Calculated properties

| compound | space group | case | method | remark | result |
|---|---|---|---|---|---|
| monoclinic HfO2 | P21/c | Tc on Hf's site, charge +1, spin 1, about C1 symmetry, nucleus: O with 1 Tc at 1.99 Å and 2 Hf at 2.09 Å, 1.99 Å from the atom with the most spin | DD-PBE0 on HSE06 geometries | - | ¹⁷O hyperfine coupling (Axx + Ayy + Azz)/3 -2.52 MHz; ¹⁷O anisotropic HFCC A_aniso (A∥ = A_iso + 2A_aniso) -3.05 MHz; CQ(¹⁷O) -4.20 MHz; Voronoi spin population of the atom 0.037 electrons |
| monoclinic ZrO2 | - | defect pair of Ga on the Zr site and Sc on the Zr site, charge -1, spin 1/2, about C1 symmetry, nucleus: O with 3 Zr at 2.05 to 2.20 Å, 2.73 Å from the atom with the most spin | DD-PBE0 on HSE06 geometries | this charge is never the stable one | ¹⁷O hyperfine coupling (Axx + Ayy + Azz)/3 -9.55 MHz; ¹⁷O anisotropic HFCC A_aniso (A∥ = A_iso + 2A_aniso) -8.19 MHz; Voronoi spin population of the atom 0.046 electrons |
| α-Al2O3 | - | Tc on the Al site, charge +3, spin 1/2, about C1 symmetry, nucleus: O with 3 Al at 1.91 to 2.12 Å and 1 Tc at 1.95 Å, 1.95 Å from the atom with the most spin | DD-PBE0 on HSE06 geometries | - | ¹⁷O hyperfine coupling (Axx + Ayy + Azz)/3 0.97 MHz; ¹⁷O anisotropic HFCC A_aniso (A∥ = A_iso + 2A_aniso) -5.17 MHz; CQ(¹⁷O) -3.04 MHz; Voronoi spin population of the atom 0.023 electrons |